{"compound": "Mg2GaO4 (magnesium gallium oxide)", "space_group": "I4/mmm", "method": "MACE-MPA-0 (machine-learned potential)", "volume [Å3/atom]": 11.2}
{"compound": "C15H7Cl2N4O2", "space_group": "P21/c", "system": "at 2 GPa", "method": "r2SCAN+D3(BJ)", "effective mass of electrons [m₀]": 0.73}
{"compound": "VPd5Si", "space_group": "P4/mmm", "system": "on the lattice of TiPd5Si", "method": "PBEsol", "compression modulus [GPa]": 187}
{"compound": "C2 O6 P2 S2", "space_group": "C2/c", "system": "at 6 GPa", "method": "r2SCAN", "effective mass of electrons [m₀]": 1.04}